Calculated properties

- Hf2TiGe (space group Cmcm): r2SCAN enthalpy of formation -0.31 eV atom⁻¹
- C10H6Cl6N2O2 (space group P-1): LDA (remark: doubtful: it includes the strain energy of another functional's geometry) enthalpy of formation -0.35 eV atom⁻¹
- MgIr2Si2 (space group Pmmn): r²SCAN+rVV10+SOC enthalpy of formation -0.55 eV atom⁻¹
- Cd2PbO4 (space group Pbam): r2SCAN enthalpy of formation -1.20 eV atom⁻¹
- CaMgPb2P4 (space group Ama2): SCAN+rVV10 (remark: doubtful: it includes the strain energy of another functional's geometry) enthalpy of formation -0.16 eV atom⁻¹
- YAuSi (space group P6_3/mmc): rev-vdW-DF2 enthalpy of formation -0.88 eV atom⁻¹
- MgSbTe2I (space group C2/m): mBEEF enthalpy of formation -0.60 eV atom⁻¹
- Ti3CoS6 (space group R3), R3 order with 50% unlike pairs: PET-OMat-S (machine-learned potential) enthalpy of formation -1.16 eV atom⁻¹